First-principles data

harmonic transition-state theory on optB88-vdW//rev-vdW-DF2 gives SiBrCl_ad → SiCl_ad + Br_ad on the (010) facet of ScSi terminated by both Sc and Si (axis lengths c < a < b) (remark: the same calculation in rev-vdW-DF2 missed its lab check on barriers; a bond is so stretched that an adsorbate may be little more than its pieces; the saddle is mainly another motion than the bond's breaking) a lg(k_rev/s⁻¹) at 300 °C, site-normalised, unit coverages of 1.4. harmonic transition-state theory on optB88-vdW//rev-vdW-DF2 gives the surface reaction NH3* → NH2* + H* over Ir(211) in the presence of 1.6 adsorbed acac groups per nm² (1.82 nm² cell, acac: acetylacetonate) (remark: the same calculation in rev-vdW-DF2 missed its lab check on clean surfaces' barriers; the layer has a lower arrangement that the search missed; counts from the reactant's rearranged layer; the search may have missed a lower arrangement of the layer) a lg(k_rev/s⁻¹) at 300 °C, site-normalised, unit coverages of -0.2. harmonic transition-state theory on r2SCAN+rVV10//rev-vdW-DF2 predicts that the reaction TiCpCl3* + SiH3* → TiCpCl2* + SiH3Cl* on Si-terminated C49-TiSi2(021) (axes a < c < b) (remark: the same calculation in rev-vdW-DF2 missed its lab check on barriers; the surface itself rearranges; only an estimate, as no saddle converged) has a lg(k_rev/s⁻¹) at 300 °C, site-normalised, unit coverages of -2.5. harmonic transition-state theory on optB88-vdW//rev-vdW-DF2 predicts that the reaction Co(CH2CHCH2)(CO)3* → Co(CH2CHCH2)(CO)2* + CO* on Co/Si-terminated CoSi2(110) (remark: the same calculation in rev-vdW-DF2 missed its lab check on barriers; DFT didn't follow the whole path) has a lg(k_rev/s⁻¹) at 300 °C, site-normalised, unit coverages of -10.2 and a reactive sticking coefficient at 300 °C (log10) of -1.3. harmonic transition-state theory on optB88-vdW//rev-vdW-DF2 predicts that the reaction SiH2Cl2* → SiH2Cl* + Cl* on Ni-terminated δ-Ni2Si(100) (axes b < a < c) precovered with 5.7 Cl per nm² (simulation cell of 1.05 nm² in the surface plane) (remark: the same calculation in rev-vdW-DF2 missed its lab check on clean surfaces' barriers; the barrier may be too high, as the path starts above the reactants' lowest state) has a lg(k_rev/s⁻¹) at 300 °C, site-normalised, unit coverages of 4.0 and a log10 of the probability of reaction per impinging gas molecule at 300 °C, provided the layer does not block it of -0.8. harmonic transition-state theory on RPBE//rev-vdW-DF2 gives the reaction N2H4* → 2 NH2* on Ru(0001) precovered with 2.9 tmm per nm² (1.02 nm² cell, tmm: trimethylenemethane) a lg(k_rev/s⁻¹) at 300 °C, site-normalised, unit coverages of -5.3. harmonic transition-state theory on optB88-vdW//rev-vdW-DF2 predicts that bond scission in Mo(HBr)(NH)Br3* to give Mo(NH)Br3* and HBr* on a β-Mo2N(001) slab terminated by Mo and N atoms (remark: the same calculation in rev-vdW-DF2 missed its lab check on barriers; the program warned about an electronic state) has a lg(k_rev/s⁻¹) at 300 °C, site-normalised, unit coverages of 5.1. harmonic transition-state theory on optB88-vdW//rev-vdW-DF2 predicts that the reaction SiH3CH3* → CH3* + SiH3* on Si-terminated NbSi2(10-12) precovered with 16.9 Nb per nm² (1.53 nm² cell) (remark: the same calculation in rev-vdW-DF2 missed its lab check on clean surfaces' barriers; the surface itself rearranges; the layer rearranges into a lower form than its reference; an adsorbed state may be short-lived; the layer is metastable; only an estimate, as no saddle converged; may be too fast, as any rise to the separated fragments isn't counted) has a lg(k_rev/s⁻¹) at 300 °C, site-normalised, unit coverages of 4.9. harmonic transition-state theory on optB88-vdW//rev-vdW-DF2 predicts that the reaction SiH2I2* → SiH2I* + I* on Si-terminated tetragonal MoSi2(112) precovered with 1.8 C6H6 per nm² (1.65 nm² cell) (remark: the same calculation in rev-vdW-DF2 missed its lab check on clean surfaces' barriers; an adsorbed state may be short-lived) has a lg(k_rev/s⁻¹) at 300 °C, site-normalised, unit coverages of 0.1. harmonic transition-state theory on optB88-vdW//rev-vdW-DF2 gives the reaction Al(N(CH3)2)2(EtCp)* → Al(N(CH3)2)2* + (EtCp)* on Al-terminated Ni2Al3(10-11) (remark: the same calculation in rev-vdW-DF2 missed its lab check on barriers) a lg(k_rev/s⁻¹) at 300 °C, site-normalised, unit coverages of 4.2 and a reactive sticking coefficient at 300 °C (log10) of 0.0. harmonic transition-state theory on rev-vdW-DF2 predicts that the reaction CO* → C* + O* on Ru/Si-terminated CsCl-type RuSi(110) precovered with 14.4 Si per nm² (simulation cell of 0.97 nm² in the surface plane) (remark: this method missed its lab check on clean surfaces' barriers; the surface itself rearranges) has a lg(k_rev/s⁻¹) at 300 °C, site-normalised, unit coverages of -14.4 and a reactive sticking coefficient at 300 °C (log10) of -8.9. harmonic transition-state theory on rev-vdW-DF2 predicts that the reaction SiF* → F* + Si* on Si-terminated tetragonal WSi2(112) precovered with 12.1 O per nm² (1.24 nm² cell) (remark: this method missed its lab check on clean surfaces' barriers; the surface itself rearranges; the layer rearranges into a higher form than its reference, and a lower one may exist; may include a further rebuilding of the surface) has a lg(k_rev/s⁻¹) at 300 °C, site-normalised, unit coverages of 2.8. harmonic transition-state theory on rev-vdW-DF2 gives the reaction SiH3CH3* → CH3* + SiH3* on Si-terminated MnP-type RhSi(011) (axes b < a < c) precovered with 8.8 Cl per nm² (simulation cell of 1.58 nm² in the surface plane) (remark: this method missed its lab check on clean surfaces' barriers; the saddle has no imaginary mode on a rigid slab) a lg(k_rev/s⁻¹) at 300 °C, site-normalised, unit coverages of 1.9 and a log10 of the probability of reaction per impinging gas molecule at 300 °C, provided the layer does not block it of -9.6. harmonic transition-state theory on rev-vdW-DF2 gives the decomposition of Si2H6* to SiH3SiH2* + H* over Co/Si-terminated CoSi(100) in the presence of coadsorbed CO (3.4 nm⁻²) (simulation cell of 1.17 nm² in the surface plane) (remark: this method missed its lab check on clean surfaces' barriers; no saddle was found on the path) a lg(k_rev/s⁻¹) at 300 °C, site-normalised, unit coverages of 8.9 and a log10 of the probability of reaction per impinging gas molecule at 300 °C, provided the layer does not block it of 0.0. harmonic transition-state theory on r2SCAN+rVV10//rev-vdW-DF2 predicts that dissociation of adsorbed Pt(cyclo[C(CH2)CHCHCHCH]) into Pt* and cyclo[C(CH2)CHCHCHCH]* on Pt(111) (remark: the same calculation in rev-vdW-DF2 missed its lab check on barriers) has a lg(k_rev/s⁻¹) at 300 °C, site-normalised, unit coverages of 7.8. harmonic transition-state theory on optB88-vdW//rev-vdW-DF2 predicts that the reaction Cu(hfac)(vtms)* → Cu(CF3C(O)CC(CF3)O)(vtms)* + H* on Al/Cu-terminated θ-CuAl2(101) (hfac: hexafluoroacetylacetonate, vtms: vinyltrimethylsilane, SiC5H12) (remark: the same calculation in rev-vdW-DF2 missed its lab check on barriers; a bond is so stretched that an adsorbate may be little more than its pieces; a much lower path may exist) has a lg(k_rev/s⁻¹) at 300 °C, site-normalised, unit coverages of -0.5. harmonic transition-state theory on optB88-vdW//rev-vdW-DF2 predicts that the reaction MoCp(CO)2(NO)* + H* → Mo(CO)2(NO)* + CpH* on Mo(111) (remark: the same calculation in rev-vdW-DF2 missed its lab check on barriers; the saddle is only one stage's, and another may be higher; DFT didn't follow the whole path) has a lg(k_rev/s⁻¹) at 300 °C, site-normalised, unit coverages of 4.2. harmonic transition-state theory on RPBE//rev-vdW-DF2 gives the reaction Co(CH2CHCH2)(CO)3* + O* → Co(CH2CHCH2)(CO)2* + CO2* on Co(0001) (remark: the saddle is only one stage's, and another may be higher; DFT didn't follow the whole path) a lg(k_rev/s⁻¹) at 300 °C, site-normalised, unit coverages of -2.9. harmonic transition-state theory on optB88-vdW//rev-vdW-DF2 predicts that the elementary step SiH4* → SiH3* + H* on the Si termination of Mo3Si(110) at 6.7 nm⁻² I precoverage (simulation cell of 1.35 nm² in the surface plane) (remark: the same calculation in rev-vdW-DF2 missed its lab check on clean surfaces' barriers; the layer rearranges into a higher form than its reference, and a lower one may exist) has a lg(k_rev/s⁻¹) at 300 °C, site-normalised, unit coverages of 9.0 and a log10 of the probability of reaction per impinging gas molecule at 300 °C, provided the layer does not block it of -9.8. harmonic transition-state theory on r2SCAN+rVV10//rev-vdW-DF2 predicts that the reaction Ta(NH3)F5* → Ta(NH2)(HF)F4* on N-terminated ε-TaN(10-11) (remark: the same calculation in rev-vdW-DF2 missed its lab check on barriers; the barrier may be far too high, as the path may not begin at the reactant's lowest pose; only an estimate, as no saddle converged) has a log10 of the reverse rate constant in s⁻¹ at 300 °C of -1.1. harmonic transition-state theory on rev-vdW-DF2 predicts that the bond scission step AlH(CH3)2* → Al(CH3)2* + H* on the Al/Rh-terminated (110) facet of RhAl at an initial coverage of 5.9 Cl* per nm² (simulation cell of 1.01 nm² in the surface plane) (remark: this method missed its lab check on clean surfaces' barriers; the layer rearranges into a higher form than its reference, and a lower one may exist) has a lg(k_rev/s⁻¹) at 300 °C, site-normalised, unit coverages of 12.8 and a log10 of the probability of reaction per impinging gas molecule at 300 °C, provided the layer does not block it of 0.0. harmonic transition-state theory on RPBE//rev-vdW-DF2 predicts that the reaction Hf(MeCp)2(NH2)* → Hf(MeCp)2(NH)* + H* on Hf/N-terminated HfN(100) (remark: an adsorbate's ring lies on the surface, and has nearly left its metal) has a lg(k_rev/s⁻¹) at 300 °C, site-normalised, unit coverages of -5.2. harmonic transition-state theory on RPBE//rev-vdW-DF2 gives the reaction NiCp(NO)* → Ni(NO)* + (Cp)* on Al-terminated NiAl(100) (remark: it probably has a faster way to split; no saddle, and the path may rise further) a lg(k_rev/s⁻¹) at 300 °C, site-normalised, unit coverages of 3.6 and a reactive sticking coefficient at 300 °C (log10) of 0.0. harmonic transition-state theory on r2SCAN+rVV10//rev-vdW-DF2 gives SiH4* + Cl* → SiH3* + HCl* at the Si-terminated (10-12) facet of TaSi2 with 9.2 Cl per nm² already preadsorbed (simulation cell of 1.53 nm² in the surface plane) (remark: the same calculation in rev-vdW-DF2 missed its lab check on clean surfaces' barriers; the surface itself rearranges; the layer rearranges into a higher form than its reference, and a lower one may exist; the layer has a lower arrangement that the search missed; the barrier may be too high, as the path starts above the reactants' lowest state; may include a further rebuilding of the surface; the layer is metastable; only an estimate, as no saddle converged) a lg(k_rev/s⁻¹) at 300 °C, site-normalised, unit coverages of -13.6.